Relaxed structures from a DFT study of these cases:
- a layer of atomic H on the Si-terminated C49-TiSi2(021) surface; axes a < c < b, 9.8 H atoms/nm²
- subsurface interstitial H under the Si-terminated C49-TiSi2(021) surface; axes a < c < b
- inward diffusion of H at the Si-terminated C49-TiSi2(021) surface; axes a < c < b
- outward diffusion of H at the Si-terminated C49-TiSi2(021) surface; axes a < c < b
- the transition state for diffusion of H into the Si-terminated C49-TiSi2(021) surface; axes a < c < b

They can include metastable forms, forms that only their symmetry keeps from distorting, and reference structures, such as a clean host or a free molecule. Many lattices were held, and may come from another functional. Learned potentials proposed many of the starting structures, and made any amorphous part.

A slab (8 H, 48 Si and 24 Ti atoms), relaxed in rev-vdW-DF2 with the first 24 atoms held:
80
Lattice="9.3262 0 0 -3.2944 8.7249 0 0 0 25.3" pbc="T T F"
Si 5.663 0.383 5.5
Si 7.674 3.291 5.5
Si 0.358 6.2 5.5
Si 3.088 2.163 5.871
Si 5.099 5.072 5.871
Si -2.217 7.98 5.871
Ti 8.273 0.728 6.526
Ti 0.958 3.636 6.526
Ti 2.968 6.545 6.526
Ti 5.544 2.615 6.798
Ti -1.771 5.523 6.798
Ti 0.239 8.431 6.798
Si 1.403 1.179 7.454
Si 3.414 4.087 7.454
Si 5.425 6.996 7.454
Si 6.144 0.051 7.824
Si 8.154 2.959 7.824
Si 0.839 5.868 7.824
Si 4.296 1.328 8.66
Si 6.307 4.237 8.66
Si -1.009 7.145 8.66
Si 9.037 0.2 9.031
Si 1.721 3.109 9.031
Si 3.732 6.017 9.031
Ti 6.912 1.668 9.712
Ti -0.402 4.578 9.714
Ti 1.607 7.484 9.713
Ti 2.176 0.645 10.004
Ti 4.188 3.553 10.003
Ti 6.196 6.46 10.005
Si 0.043 2.12 10.622
Si 2.056 5.026 10.627
Si 4.065 7.935 10.624
Si 4.767 1 10.998
Si 6.779 3.911 10.999
Si -0.537 6.818 11
Si 2.93 2.277 11.839
Si 4.938 5.177 11.845
Si -2.379 8.09 11.839
Si 7.671 1.144 12.215
Si 0.355 4.054 12.219
Si 2.365 6.96 12.22
Ti 5.537 2.617 12.872
Ti -1.777 5.527 12.88
Ti 0.234 8.434 12.88
Ti 0.814 1.595 13.135
Ti 4.828 7.398 13.142
Ti 2.823 4.497 13.15
Si 5.996 0.156 13.785
Si 8.002 3.061 13.785
Si 0.694 5.963 13.797
Si 3.394 1.956 14.174
Si 5.405 4.85 14.183
Si -1.902 7.765 14.174
Si 8.875 0.318 14.978
Si 1.542 3.211 15.018
Si 3.575 6.128 15.04
Si 6.232 2.138 15.425
Si -1.059 5.022 15.438
Si 0.964 7.935 15.431
Ti 2.089 0.71 15.976
Ti 4.062 3.619 16.003
Ti 6.108 6.531 15.974
Ti -0.607 2.538 16.251
Ti 1.455 5.439 16.283
Ti 3.457 8.402 16.253
Si 4.518 1.165 16.874
Si 6.519 4.084 16.88
Si -0.764 6.979 16.87
H 7.946 0.961 17.421
H 2.664 4.335 17.381
Si 9.31 0.022 17.485
Si 1.615 2.92 17.525
Si 3.843 6.166 17.485
H 5.534 0.438 17.846
H 7.577 3.394 17.84
H 0.227 6.297 17.887
H 4.15 5.693 18.887
H 2.047 2.733 18.961
H -3.229 8.69 18.989

A slab (8 H, 48 Si and 24 Ti atoms), relaxed in rev-vdW-DF2 with the first 24 atoms held:
80
Lattice="9.3262 0 0 -3.2944 8.7249 0 0 0 25.3" pbc="T T F"
Si 5.663 0.383 5.5
Si 7.674 3.291 5.5
Si 0.358 6.2 5.5
Si 3.088 2.163 5.871
Si 5.099 5.072 5.871
Si -2.217 7.98 5.871
Ti 8.273 0.728 6.526
Ti 0.958 3.636 6.526
Ti 2.968 6.545 6.526
Ti 5.544 2.615 6.798
Ti -1.771 5.523 6.798
Ti 0.239 8.431 6.798
Si 1.403 1.179 7.454
Si 3.414 4.087 7.454
Si 5.425 6.996 7.454
Si 6.144 0.051 7.824
Si 8.154 2.959 7.824
Si 0.839 5.868 7.824
Si 4.296 1.328 8.66
Si 6.307 4.237 8.66
Si -1.009 7.145 8.66
Si 9.037 0.2 9.031
Si 1.721 3.109 9.031
Si 3.732 6.017 9.031
Ti 6.914 1.667 9.715
Ti -0.401 4.574 9.711
Ti 1.609 7.483 9.716
Ti 2.175 0.645 10.006
Ti 4.185 3.555 10.005
Ti 6.196 6.462 10.008
Si 0.046 2.116 10.627
Si 2.056 5.026 10.624
Si 4.067 7.932 10.626
Si 4.765 1.001 10.992
Si 6.777 3.91 10.993
Si -0.538 6.817 10.995
Si 2.932 2.272 11.857
Si 4.939 5.18 11.851
Si -2.376 8.092 11.852
Si 7.671 1.141 12.211
Si 0.364 4.049 12.204
Si 2.369 6.958 12.211
Ti 5.531 2.621 12.858
Ti -1.783 5.525 12.864
Ti 0.229 8.433 12.859
Ti 0.809 1.591 13.155
Ti 2.82 4.5 13.156
Ti 4.831 7.405 13.166
Si 5.986 0.154 13.782
Si 8.008 3.057 13.77
Si 0.693 5.965 13.779
Si 3.412 1.93 14.197
Si 5.418 4.837 14.186
Si -1.89 7.76 14.185
Si 8.914 0.301 15.061
Si 1.602 3.206 15.059
Si 3.6 6.101 15.063
Si 6.315 2.119 15.361
Si -1.018 5.025 15.356
Si 0.958 7.911 15.374
Ti 6.122 6.511 16.009
Ti 2.128 0.683 16.077
Ti 4.144 3.578 16.101
Ti -0.588 2.567 16.237
Ti 1.419 5.47 16.245
Ti 3.423 8.381 16.232
Si 4.559 1.133 16.848
Si 6.586 4.096 16.889
Si -0.8 6.931 16.853
H 0.603 3.893 17.449
H 2.655 6.817 17.443
Si 8.979 0.226 17.466
Si 1.948 2.934 17.459
Si 4.036 5.898 17.467
H 3.197 0.485 17.646
H 5.224 3.378 17.638
H 0.223 6.254 17.846
H 5.597 0.517 17.856
H 7.582 3.387 17.873
H -3.138 8.572 18.836

A slab (8 H, 48 Si and 24 Ti atoms), relaxed in rev-vdW-DF2 with the first 24 atoms held:
80
Lattice="9.3262 0 0 -3.2944 8.7249 0 0 0 25.3" pbc="T T F"
Si 5.663 0.383 5.5
Si 7.674 3.291 5.5
Si 0.358 6.2 5.5
Si 3.088 2.163 5.871
Si 5.099 5.072 5.871
Si -2.217 7.98 5.871
Ti 8.273 0.728 6.526
Ti 0.958 3.636 6.526
Ti 2.968 6.545 6.526
Ti 5.544 2.615 6.798
Ti -1.771 5.523 6.798
Ti 0.239 8.431 6.798
Si 1.403 1.179 7.454
Si 3.414 4.087 7.454
Si 5.425 6.996 7.454
Si 6.144 0.051 7.824
Si 8.154 2.959 7.824
Si 0.839 5.868 7.824
Si 4.296 1.328 8.66
Si 6.307 4.237 8.66
Si -1.009 7.145 8.66
Si 9.037 0.2 9.031
Si 1.721 3.109 9.031
Si 3.732 6.017 9.031
Ti 6.915 1.669 9.714
Ti -0.401 4.575 9.711
Ti 1.609 7.483 9.714
Ti 2.174 0.646 10.006
Ti 4.185 3.554 10.006
Ti 6.194 6.463 10.009
Si 0.046 2.117 10.627
Si 2.057 5.026 10.627
Si 4.066 7.935 10.625
Si 4.768 1.002 10.992
Si 6.778 3.911 10.993
Si -0.537 6.819 10.993
Si 2.931 2.272 11.858
Si 4.938 5.18 11.852
Si -2.375 8.092 11.852
Si 7.672 1.141 12.208
Si 0.361 4.049 12.204
Si 2.369 6.961 12.209
Ti 5.532 2.622 12.855
Ti -1.786 5.533 12.86
Ti 0.228 8.44 12.855
Ti 0.808 1.59 13.158
Ti 2.819 4.5 13.158
Ti 4.831 7.406 13.161
Si 5.99 0.158 13.779
Si 8.006 3.061 13.776
Si 0.692 5.97 13.776
Si 3.413 1.939 14.196
Si 5.415 4.838 14.185
Si -1.886 7.767 14.185
Si 8.91 0.295 15.068
Si 1.597 3.194 15.072
Si 3.598 6.102 15.068
Si -1.021 5.004 15.334
Si 6.289 2.125 15.368
Si 0.96 7.907 15.368
Ti 6.13 6.508 16.02
Ti 2.118 0.676 16.104
Ti 4.137 3.597 16.104
Ti -0.605 2.569 16.238
Ti 1.405 5.475 16.238
Ti 3.42 8.382 16.208
Si 4.58 1.132 16.797
Si 6.575 4.11 16.9
Si -0.795 6.938 16.9
H 7.899 0.941 17.428
H 0.577 3.896 17.439
H 2.637 6.82 17.428
Si 1.94 2.956 17.474
Si 4.013 5.89 17.479
Si 5.96 8.707 17.479
H 5.22 3.397 17.648
H -0.607 8.458 17.648
H 5.519 0.481 17.867
H 7.593 3.428 17.878
H 0.202 6.228 17.879

A slab (8 H, 48 Si and 24 Ti atoms), relaxed in rev-vdW-DF2 with the first 24 atoms held:
80
Lattice="9.3262 0 0 -3.2944 8.7249 0 0 0 25.3" pbc="T T F"
Si 5.663 0.383 5.5
Si 7.674 3.291 5.5
Si 0.358 6.2 5.5
Si 3.088 2.163 5.871
Si 5.099 5.072 5.871
Si -2.217 7.98 5.871
Ti 8.273 0.728 6.526
Ti 0.958 3.636 6.526
Ti 2.968 6.545 6.526
Ti 5.544 2.615 6.798
Ti -1.771 5.523 6.798
Ti 0.239 8.431 6.798
Si 1.403 1.179 7.454
Si 3.414 4.087 7.454
Si 5.425 6.996 7.454
Si 6.144 0.051 7.824
Si 8.154 2.959 7.824
Si 0.839 5.868 7.824
Si 4.296 1.328 8.66
Si 6.307 4.237 8.66
Si -1.009 7.145 8.66
Si 9.037 0.2 9.031
Si 1.721 3.109 9.031
Si 3.732 6.017 9.031
Ti 6.913 1.668 9.713
Ti -0.402 4.578 9.713
Ti 1.607 7.484 9.713
Ti 2.177 0.649 10.007
Ti 4.185 3.553 10.005
Ti 6.197 6.46 10.002
Si 0.043 2.12 10.624
Si 2.055 5.027 10.625
Si 4.066 7.933 10.624
Si 4.771 1.002 10.997
Si 6.78 3.908 10.998
Si -0.536 6.82 10.999
Si 2.937 2.276 11.847
Si 4.936 5.177 11.832
Si -2.381 8.091 11.832
Si 7.672 1.142 12.215
Si 0.355 4.058 12.213
Si 2.367 6.96 12.218
Ti 5.535 2.615 12.875
Ti -1.782 5.527 12.87
Ti 0.242 8.446 12.876
Ti 0.815 1.59 13.142
Ti 4.827 7.392 13.135
Ti 2.822 4.504 13.155
Si 6.002 0.148 13.796
Si 8.005 3.057 13.785
Si 0.696 5.977 13.791
Si 3.402 1.963 14.182
Si 5.387 4.852 14.164
Si -1.876 7.775 14.158
Si 8.882 0.286 14.979
Si 1.547 3.22 15.006
Si 3.594 6.111 15.08
Si 6.252 2.131 15.421
Si -1.034 5.014 15.4
Si 0.977 7.942 15.44
Ti 6.16 6.513 15.922
Ti 2.091 0.725 16.007
Ti 4.082 3.666 16.092
Ti -0.601 2.485 16.243
Ti 1.391 5.449 16.235
Ti 3.475 8.376 16.285
Si 4.541 1.187 16.877
Si 6.587 4.082 16.867
Si -0.768 6.987 16.851
Si 1.729 3.052 17.33
H 7.96 0.892 17.42
Si 6.048 8.662 17.467
H 3.733 4.656 17.733
Si 4.491 6.069 17.73
H 3.114 6.967 17.687
H 5.565 0.486 17.85
H 7.529 3.434 17.927
H 0.178 6.27 17.884
H -3.239 8.602 18.972
H 4.687 6.104 19.223

A slab (8 H, 48 Si and 24 Ti atoms), relaxed in rev-vdW-DF2 with the first 24 atoms held:
80
Lattice="9.3262 0 0 -3.2944 8.7249 0 0 0 25.3" pbc="T T F"
Si 5.663 0.383 5.5
Si 7.674 3.291 5.5
Si 0.358 6.2 5.5
Si 3.088 2.163 5.871
Si 5.099 5.072 5.871
Si -2.217 7.98 5.871
Ti 8.273 0.728 6.526
Ti 0.958 3.636 6.526
Ti 2.968 6.545 6.526
Ti 5.544 2.615 6.798
Ti -1.771 5.523 6.798
Ti 0.239 8.431 6.798
Si 1.403 1.179 7.454
Si 3.414 4.087 7.454
Si 5.425 6.996 7.454
Si 6.144 0.051 7.824
Si 8.154 2.959 7.824
Si 0.839 5.868 7.824
Si 4.296 1.328 8.66
Si 6.307 4.237 8.66
Si -1.009 7.145 8.66
Si 9.037 0.2 9.031
Si 1.721 3.109 9.031
Si 3.732 6.017 9.031
Ti 6.912 1.67 9.712
Ti -0.399 4.579 9.712
Ti 1.607 7.48 9.713
Ti 2.172 0.643 10.011
Ti 4.189 3.556 10.004
Ti 6.197 6.462 10.009
Si 0.044 2.12 10.621
Si 2.06 5.024 10.627
Si 4.064 7.933 10.622
Si 4.766 0.996 10.995
Si 6.786 3.918 10.996
Si -0.539 6.814 11.001
Si 2.932 2.281 11.835
Si 4.945 5.185 11.843
Si -2.374 8.078 11.858
Si 7.674 1.145 12.206
Si 0.358 4.061 12.214
Si 2.363 6.951 12.219
Ti 5.534 2.628 12.847
Ti -1.772 5.53 12.888
Ti 0.224 8.425 12.872
Ti 0.818 1.593 13.135
Ti 2.831 4.507 13.163
Ti 4.821 7.392 13.157
Si 5.984 0.149 13.751
Si 8.01 3.069 13.773
Si 0.703 5.964 13.815
Si 3.4 1.926 14.157
Si 5.399 4.885 14.184
Si -1.901 7.735 14.213
Si 8.892 0.314 14.954
Si 1.556 3.223 15.002
Si 3.625 6.109 15.157
Si 6.266 2.142 15.348
Si 0.972 7.912 15.423
Si -1.052 5.03 15.471
Ti 4.095 3.55 15.95
Ti 2.106 0.712 16.001
Ti 6.055 6.492 16.128
Ti -0.586 2.517 16.222
Ti 3.471 8.477 16.188
Ti 1.474 5.467 16.352
Si 4.573 1.159 16.814
Si 6.539 4.002 16.871
Si -0.775 6.987 16.918
Si 1.791 3.03 17.32
H 7.908 1.037 17.36
Si 9.266 0.08 17.46
H 5.615 0.411 17.763
H 5.183 5.935 17.832
H 7.553 3.319 17.856
H 2.8 5.497 17.905
H 0.245 6.312 17.916
Si 3.811 6.727 17.94
H 9.316 0.009 18.964
H 3.861 6.97 19.428

A slab (8 H, 48 Si and 24 Ti atoms), relaxed in rev-vdW-DF2 with the first 24 atoms held:
80
Lattice="9.3262 0 0 -3.2944 8.7249 0 0 0 25.3" pbc="T T F"
Si 5.663 0.383 5.5
Si 7.674 3.291 5.5
Si 0.358 6.2 5.5
Si 3.088 2.163 5.871
Si 5.099 5.072 5.871
Si -2.217 7.98 5.871
Ti 8.273 0.728 6.526
Ti 0.958 3.636 6.526
Ti 2.968 6.545 6.526
Ti 5.544 2.615 6.798
Ti -1.771 5.523 6.798
Ti 0.239 8.431 6.798
Si 1.403 1.179 7.454
Si 3.414 4.087 7.454
Si 5.425 6.996 7.454
Si 6.144 0.051 7.824
Si 8.154 2.959 7.824
Si 0.839 5.868 7.824
Si 4.296 1.328 8.66
Si 6.307 4.237 8.66
Si -1.009 7.145 8.66
Si 9.037 0.2 9.031
Si 1.721 3.109 9.031
Si 3.732 6.017 9.031
Ti 6.913 1.669 9.714
Ti -0.403 4.578 9.715
Ti 1.606 7.484 9.711
Ti 2.176 0.647 10.007
Ti 4.184 3.553 10.003
Ti 6.198 6.46 10.003
Si 0.045 2.12 10.623
Si 2.053 5.026 10.626
Si 4.064 7.934 10.62
Si 4.768 1.002 10.998
Si 6.778 3.909 10.997
Si -0.538 6.818 11.002
Si 4.94 5.173 11.843
Si -2.381 8.092 11.836
Si 2.937 2.278 11.851
Si 7.669 1.15 12.215
Si 0.354 4.051 12.215
Si 2.366 6.957 12.21
Ti 5.531 2.623 12.876
Ti -1.782 5.524 12.884
Ti 0.233 8.439 12.879
Ti 0.812 1.595 13.147
Ti 4.827 7.399 13.131
Ti 2.815 4.502 13.153
Si 5.998 0.156 13.78
Si 7.995 3.061 13.798
Si 0.695 5.96 13.795
Si 3.397 1.97 14.189
Si 5.387 4.842 14.186
Si -1.896 7.758 14.169
Si 8.883 0.306 14.98
Si 3.585 6.151 15.015
Si 1.554 3.215 15.051
Si 6.251 2.141 15.41
Si -1.017 5.018 15.415
Si 0.972 7.906 15.41
Ti 2.089 0.696 15.997
Ti 6.13 6.498 15.961
Ti 4.1 3.632 16.152
Ti 3.455 8.394 16.239
Ti -0.625 2.508 16.267
Ti 1.478 5.456 16.281
Si 4.529 1.113 16.828
Si 6.532 4.129 16.933
Si -0.762 6.969 16.879
H 7.95 0.929 17.417
Si 1.709 2.922 17.391
H 3.07 4.847 17.384
Si 6.017 8.691 17.483
Si 3.998 6.241 17.558
H 5.159 3.422 17.697
H 5.498 0.431 17.861
H 7.539 3.45 17.919
H 0.232 6.302 17.898
H 4.27 5.967 19.02
H 6.056 8.629 18.987

A slab (8 H, 48 Si and 24 Ti atoms), relaxed in rev-vdW-DF2 with the first 24 atoms held:
80
Lattice="9.3262 0 0 -3.2944 8.7249 0 0 0 25.3" pbc="T T F"
Si 5.663 0.383 5.5
Si 7.674 3.291 5.5
Si 0.358 6.2 5.5
Si 3.088 2.163 5.871
Si 5.099 5.072 5.871
Si -2.217 7.98 5.871
Ti 8.273 0.728 6.526
Ti 0.958 3.636 6.526
Ti 2.968 6.545 6.526
Ti 5.544 2.615 6.798
Ti -1.771 5.523 6.798
Ti 0.239 8.431 6.798
Si 1.403 1.179 7.454
Si 3.414 4.087 7.454
Si 5.425 6.996 7.454
Si 6.144 0.051 7.824
Si 8.154 2.959 7.824
Si 0.839 5.868 7.824
Si 4.296 1.328 8.66
Si 6.307 4.237 8.66
Si -1.009 7.145 8.66
Si 9.037 0.2 9.031
Si 1.721 3.109 9.031
Si 3.732 6.017 9.031
Ti 6.913 1.669 9.711
Ti -0.401 4.577 9.715
Ti 1.609 7.484 9.71
Ti 2.175 0.647 10.007
Ti 4.186 3.554 10.004
Ti 6.197 6.46 10.006
Si 0.044 2.12 10.622
Si 2.057 5.025 10.627
Si 4.065 7.935 10.62
Si 4.768 1.001 10.995
Si 6.779 3.911 10.999
Si -0.534 6.815 11
Si 2.932 2.277 11.845
Si 4.94 5.178 11.843
Si -2.372 8.088 11.839
Si 7.675 1.148 12.21
Si 0.354 4.052 12.219
Si 2.369 6.96 12.213
Ti 5.528 2.62 12.865
Ti -1.775 5.523 12.885
Ti 0.238 8.439 12.866
Ti 0.815 1.592 13.142
Ti 4.833 7.402 13.131
Ti 2.825 4.5 13.161
Si 6.007 0.161 13.769
Si 8.001 3.058 13.789
Si 0.701 5.966 13.793
Si 3.389 1.955 14.181
Si 5.403 4.851 14.182
Si -1.895 7.753 14.171
Si 8.899 0.295 14.994
Si 1.539 3.215 15.03
Si 3.602 6.151 15.019
Si 6.237 2.143 15.414
Si 0.995 7.939 15.4
Si -1.043 5.012 15.45
Ti 2.092 0.688 16.011
Ti 4.059 3.626 16.044
Ti 6.143 6.524 16.027
Ti -0.631 2.518 16.233
Ti 3.46 8.415 16.22
Ti 1.481 5.47 16.277
Si 4.539 1.164 16.863
Si 6.529 4.056 16.891
Si -0.686 6.996 16.858
H 7.929 0.898 17.372
Si 1.693 2.929 17.366
H 2.978 4.849 17.392
Si 3.894 6.251 17.535
Si 6.002 8.615 17.511
H 5.539 0.417 17.831
H 6.246 6.822 17.786
H 7.518 3.393 17.908
H 0.246 6.317 17.919
H 4.225 5.967 18.98
H -3.285 8.716 19.01

A slab (8 H, 48 Si and 24 Ti atoms), relaxed in rev-vdW-DF2 with the first 24 atoms held:
80
Lattice="9.3262 0 0 -3.2944 8.7249 0 0 0 25.3" pbc="T T F"
Si 5.663 0.383 5.5
Si 7.674 3.291 5.5
Si 0.358 6.2 5.5
Si 3.088 2.163 5.871
Si 5.099 5.072 5.871
Si -2.217 7.98 5.871
Ti 8.273 0.728 6.526
Ti 0.958 3.636 6.526
Ti 2.968 6.545 6.526
Ti 5.544 2.615 6.798
Ti -1.771 5.523 6.798
Ti 0.239 8.431 6.798
Si 1.403 1.179 7.454
Si 3.414 4.087 7.454
Si 5.425 6.996 7.454
Si 6.144 0.051 7.824
Si 8.154 2.959 7.824
Si 0.839 5.868 7.824
Si 4.296 1.328 8.66
Si 6.307 4.237 8.66
Si -1.009 7.145 8.66
Si 9.037 0.2 9.031
Si 1.721 3.109 9.031
Si 3.732 6.017 9.031
Ti 6.912 1.67 9.711
Ti -0.401 4.578 9.716
Ti 1.606 7.484 9.713
Ti 2.177 0.648 10.01
Ti 4.185 3.553 10.008
Ti 6.197 6.458 10.005
Si 0.044 2.122 10.62
Si 2.053 5.027 10.625
Si 4.063 7.936 10.614
Si 4.767 1.003 10.997
Si 6.78 3.91 10.998
Si -0.536 6.818 11
Si 4.941 5.173 11.843
Si -2.371 8.087 11.837
Si 2.936 2.279 11.851
Si 7.672 1.15 12.205
Si 0.349 4.053 12.215
Si 2.36 6.965 12.209
Ti 5.534 2.622 12.873
Ti -1.777 5.522 12.886
Ti 0.234 8.441 12.88
Ti 0.811 1.588 13.14
Ti 4.833 7.404 13.113
Ti 2.813 4.503 13.172
Si 5.998 0.165 13.776
Si 7.998 3.056 13.795
Si 0.679 5.982 13.791
Si 3.396 1.96 14.189
Si 5.414 4.85 14.181
Si -1.894 7.757 14.175
Si 8.881 0.297 14.974
Si 1.494 3.165 15.042
Si 3.643 6.253 15.014
H 2.813 4.739 15.157
Si 6.247 2.137 15.424
Si -1.044 5.011 15.44
Si 0.972 7.938 15.426
Ti 2.093 0.697 16.004
Ti 6.129 6.499 15.974
Ti 4.102 3.628 16.073
Ti 3.45 8.415 16.246
Ti -0.627 2.485 16.256
Ti 1.481 5.457 16.278
Si 4.546 1.164 16.875
Si 6.561 4.07 16.901
Si -0.752 6.977 16.876
H 7.94 0.923 17.415
Si 1.714 2.927 17.388
H 3.074 4.877 17.394
Si 6.014 8.684 17.483
Si 3.982 6.266 17.58
H 5.539 0.416 17.85
H 7.561 3.389 17.901
H 0.24 6.293 17.888
H 4.238 6.022 19.048
H -3.262 8.641 18.988

A slab (8 H, 48 Si and 24 Ti atoms), relaxed in rev-vdW-DF2 with the first 24 atoms held:
80
Lattice="9.3262 0 0 -3.2944 8.7249 0 0 0 25.3" pbc="T T F"
Si 5.663 0.383 5.5
Si 7.674 3.291 5.5
Si 0.358 6.2 5.5
Si 3.088 2.163 5.871
Si 5.099 5.072 5.871
Si -2.217 7.98 5.871
Ti 8.273 0.728 6.526
Ti 0.958 3.636 6.526
Ti 2.968 6.545 6.526
Ti 5.544 2.615 6.798
Ti -1.771 5.523 6.798
Ti 0.239 8.431 6.798
Si 1.403 1.179 7.454
Si 3.414 4.087 7.454
Si 5.425 6.996 7.454
Si 6.144 0.051 7.824
Si 8.154 2.959 7.824
Si 0.839 5.868 7.824
Si 4.296 1.328 8.66
Si 6.307 4.237 8.66
Si -1.009 7.145 8.66
Si 9.037 0.2 9.031
Si 1.721 3.109 9.031
Si 3.732 6.017 9.031
Ti 6.912 1.667 9.713
Ti -0.4 4.579 9.715
Ti 1.607 7.484 9.717
Ti 2.175 0.648 10.014
Ti 4.186 3.553 10.006
Ti 6.197 6.459 10.006
Si 0.041 2.123 10.616
Si 2.055 5.026 10.625
Si 4.063 7.935 10.619
Si 4.764 1.001 10.998
Si 6.78 3.912 10.992
Si -0.538 6.82 11.001
Si 2.936 2.288 11.844
Si 4.941 5.175 11.844
Si -2.383 8.084 11.837
Si 7.673 1.145 12.207
Si 0.354 4.057 12.213
Si 2.366 6.956 12.217
Ti 5.55 2.62 12.86
Ti -1.771 5.508 12.877
Ti 0.233 8.438 12.896
Ti 0.803 1.606 13.139
Ti 4.83 7.396 13.136
Ti 2.82 4.498 13.166
Si 6.004 0.154 13.781
Si 7.999 3.06 13.793
Si 0.7 5.965 13.81
H 2.225 0.622 14.074
Si 3.475 2.035 14.2
Si 5.398 4.852 14.184
Si -1.932 7.66 14.188
Si 8.87 0.298 14.969
Si 1.545 3.23 15.04
Si 3.587 6.147 15.027
Si 6.248 2.136 15.423
Si -1.043 5.007 15.449
Si 0.99 7.919 15.443
Ti 2.105 0.688 15.971
Ti 6.114 6.498 15.999
Ti 4.075 3.651 16.081
Ti -0.613 2.493 16.243
Ti 3.46 8.4 16.239
Ti 1.475 5.46 16.299
Si 4.549 1.168 16.872
Si 6.55 4.065 16.902
Si -0.755 6.966 16.885
H 7.948 0.937 17.413
Si 1.712 2.917 17.375
H 3.021 4.835 17.412
Si 6.022 8.709 17.475
Si 3.93 6.236 17.565
H 5.544 0.433 17.852
H 7.562 3.377 17.887
H 0.232 6.306 17.915
H 4.239 5.976 19.021
H -3.229 8.674 18.979

A slab (8 H, 48 Si and 24 Ti atoms), relaxed in rev-vdW-DF2 with the first 24 atoms held:
80
Lattice="9.3262 0 0 -3.2944 8.7249 0 0 0 25.3" pbc="T T F"
Si 5.663 0.383 5.5
Si 7.674 3.291 5.5
Si 0.358 6.2 5.5
Si 3.088 2.163 5.871
Si 5.099 5.072 5.871
Si -2.217 7.98 5.871
Ti 8.273 0.728 6.526
Ti 0.958 3.636 6.526
Ti 2.968 6.545 6.526
Ti 5.544 2.615 6.798
Ti -1.771 5.523 6.798
Ti 0.239 8.431 6.798
Si 1.403 1.179 7.454
Si 3.414 4.087 7.454
Si 5.425 6.996 7.454
Si 6.144 0.051 7.824
Si 8.154 2.959 7.824
Si 0.839 5.868 7.824
Si 4.296 1.328 8.66
Si 6.307 4.237 8.66
Si -1.009 7.145 8.66
Si 9.037 0.2 9.031
Si 1.721 3.109 9.031
Si 3.732 6.017 9.031
Ti 6.914 1.669 9.717
Ti -0.402 4.581 9.721
Ti 1.602 7.483 9.718
Ti 2.181 0.657 9.998
Ti 4.186 3.553 10.008
Ti 6.19 6.451 9.994
Si 0.041 2.126 10.622
Si 2.057 5.025 10.633
Si 4.058 7.936 10.619
Si 4.765 1.001 11.001
Si 6.78 3.915 11.002
Si -0.549 6.826 11.006
Si -2.426 8.123 11.752
Si 2.939 2.276 11.857
Si 4.944 5.174 11.852
Si 7.662 1.157 12.213
Si 0.357 4.058 12.227
Si 2.361 6.955 12.224
Ti 5.536 2.621 12.88
Ti -1.776 5.531 12.898
Ti 0.229 8.436 12.891
Ti 4.83 7.4 13.135
Ti 0.815 1.594 13.152
Ti 2.826 4.496 13.173
Si 5.991 0.154 13.784
Si 8.004 3.071 13.801
Si 0.695 5.971 13.821
Si -1.988 7.82 14.045
Si 3.399 1.952 14.195
Si 5.408 4.854 14.192
Si 8.8 0.36 14.937
Si 3.602 6.151 15.027
Si 1.557 3.205 15.053
Si 6.246 2.14 15.422
Si -1.019 5.012 15.485
Si 0.986 7.91 15.461
H -1.643 7.58 15.685
Ti 2.096 0.649 16.023
Ti 6.167 6.526 15.992
Ti 4.078 3.636 16.063
Ti 3.448 8.395 16.241
Ti -0.614 2.509 16.255
Ti 1.506 5.448 16.312
Si 4.556 1.171 16.866
Si 6.541 4.065 16.897
Si -0.631 6.9 17.058
H 7.912 0.948 17.407
Si 1.728 2.908 17.387
H 3.073 4.832 17.412
Si 9.268 0.002 17.493
Si 3.976 6.24 17.563
H 5.534 0.441 17.865
H 7.532 3.388 17.91
H 0.47 6.181 17.967
H 4.278 5.991 19.022
H 6.022 8.682 18.997

A slab (8 H, 48 Si and 24 Ti atoms), relaxed in rev-vdW-DF2 with the first 24 atoms held:
80
Lattice="9.3262 0 0 -3.2944 8.7249 0 0 0 25.3" pbc="T T F"
Si 5.663 0.383 5.5
Si 7.674 3.291 5.5
Si 0.358 6.2 5.5
Si 3.088 2.163 5.871
Si 5.099 5.072 5.871
Si -2.217 7.98 5.871
Ti 8.273 0.728 6.526
Ti 0.958 3.636 6.526
Ti 2.968 6.545 6.526
Ti 5.544 2.615 6.798
Ti -1.771 5.523 6.798
Ti 0.239 8.431 6.798
Si 1.403 1.179 7.454
Si 3.414 4.087 7.454
Si 5.425 6.996 7.454
Si 6.144 0.051 7.824
Si 8.154 2.959 7.824
Si 0.839 5.868 7.824
Si 4.296 1.328 8.66
Si 6.307 4.237 8.66
Si -1.009 7.145 8.66
Si 9.037 0.2 9.031
Si 1.721 3.109 9.031
Si 3.732 6.017 9.031
Ti 6.922 1.668 9.719
Ti -0.391 4.572 9.722
Ti 1.601 7.473 9.746
Ti 2.172 0.65 10.012
Ti 4.191 3.552 10.011
Ti 6.178 6.457 10.008
Si 0.05 2.121 10.631
Si 2.073 5.003 10.638
Si 4.065 7.938 10.633
Si 4.766 1.04 10.989
Si 6.794 3.904 11.003
Si -0.658 6.798 10.967
H 0.982 7.292 11.531
Si -2.396 8.115 11.846
Si 2.933 2.28 11.855
Si 4.968 5.161 11.864
Si 7.69 1.148 12.222
Si 0.365 4.052 12.228
Si 2.5 6.892 12.299
Ti 5.551 2.617 12.882
Ti -1.76 5.516 12.902
Ti 0.257 8.411 12.872
Ti 0.828 1.596 13.156
Ti 2.84 4.48 13.18
Ti 4.865 7.395 13.156
Si 6.018 0.156 13.788
Si 8.018 3.056 13.808
Si 0.713 5.944 13.838
Si 3.415 1.949 14.19
Si 5.427 4.838 14.2
Si -1.871 7.752 14.184
Si 8.908 0.298 14.99
Si 3.619 6.133 15.044
Si 1.564 3.21 15.053
Si 6.261 2.134 15.434
Si 0.992 7.924 15.442
Si -1.028 5.008 15.47
Ti 2.109 0.695 16.008
Ti 6.142 6.502 15.985
Ti 4.088 3.63 16.062
Ti 3.47 8.393 16.239
Ti -0.601 2.493 16.263
Ti 1.498 5.456 16.31
Si 4.559 1.16 16.873
Si 6.555 4.069 16.91
Si -0.739 6.975 16.897
H 7.951 0.92 17.42
Si 1.732 2.926 17.386
H 3.057 4.829 17.411
Si 6.024 8.69 17.489
Si 3.96 6.236 17.57
H 5.553 0.421 17.852
H 7.556 3.379 17.905
H 0.251 6.316 17.924
H 4.273 5.976 19.025
H -3.245 8.644 18.993
